BaAu4Al8Ge (P4mm) / r2SCAN / bulk modulus 91 GPa